Simulation summary

## thermal ALD of CoSi2 on Si-terminated CoSi2(111) from Co(CH2CHCH2)(CO)3, then Si2Cl6, then H2, doses: 10 Pa for 2 s then 100 Pa for 10 s then 100 Pa for 10 s, with 5 s purges
a mean-field microkinetic model on r²SCAN+rVV10//rev-vdW-DF2 (worse than guessing on published processes) results
remark: this model missed its lab check; growth from the precursor alone may be false; the model has no sink for the precursor's carbon, so any that stays limits growth; self-limited growth, off the film's composition, with solid SiO2 favoured; not yet steady
net Co growth per cycle (300 °C): 0.20 atoms/nm²
net Si growth per cycle (300 °C): 0.12 atoms/nm²

## Co/Si-terminated CoSi(100) surface dosed with Co(acac)2 and then SiH2Cl2 during thermal ALD of CoSi, doses: 10 Pa for 2 s then 100 Pa for 10 s, with 5 s purges, acac: acetylacetonate
a mean-field microkinetic model on rev-vdW-DF2 (worse than guessing on published processes) results
remark: this model missed its lab check; growth from the precursor alone may be false; the model has no sink for the precursor's carbon, so any that stays limits growth; some by-products' volatility is assumed; no growth of CoSi, with solid SiO2 favoured; that may be false, as this functional puts deposition too far uphill; not yet steady
net Co growth per cycle (100 °C): 0.0056 atoms/nm²
net Si growth per cycle (100 °C): 0.011 atoms/nm²